Ga5N2P2Sb in R3m
functional: DFT (r2SCAN)
E_f: -0.13 eV atom⁻¹

ordered WGe0.25Si1.75 in Pmm2
functional: SCAN
remark: doubtful: it includes the strain energy of another functional's geometry
E_f: -0.23 eV atom⁻¹

ordered SrBr1.75Cl0.25 in P-43m
functional: DFT (PBEsol)
E_f: -2.33 eV atom⁻¹

LaPt4Ag in F-43m
functional: hybrid DFT (HSE06)
remark: doubtful: it includes the strain energy of another functional's geometry
E_f: -0.85 eV atom⁻¹

AlSnO3 in P-31m
functional: DFT (r2SCAN)
E_f: -2.37 eV atom⁻¹

YTi2Ge2 in I4/mmm
functional: mBEEF
E_f: -0.71 eV atom⁻¹

SrAg2Cu in R3m
functional: vdW-DF-cx
E_f: -0.09 eV atom⁻¹

Rh5CuAl4 in P4/mmm
functional: PET-OMat-S (machine-learned potential)
E_f: -0.88 eV atom⁻¹

TaIrRhZn in I-4m2
functional: DFT (LDA)
E_f: -0.58 eV atom⁻¹

MgTa2O6 in C2/m
functional: MS0
remark: doubtful: it includes the strain energy of another functional's geometry
E_f: -2.94 eV atom⁻¹

Pt5In in P-62m
functional: r2SCAN+D3(BJ)
E_f: -0.23 eV atom⁻¹

TaNi3 in P63/mmc
functional: hybrid DFT (HSE06)
remark: doubtful: it includes the strain energy of another functional's geometry
E_f: -0.27 eV atom⁻¹

AgAuGe2Se2S4 in Cm
functional: optB88-vdW
E_f: -0.23 eV atom⁻¹

Ti4IrRh in P4/mmm
functional: vdW-DF2
E_f: -0.69 eV atom⁻¹

La2S2Te in Immm
functional: DFT (PBEsol)
E_f: -1.95 eV atom⁻¹

CsSbTeO6 in P312
functional: DFT (r2SCAN)
E_f: -1.49 eV atom⁻¹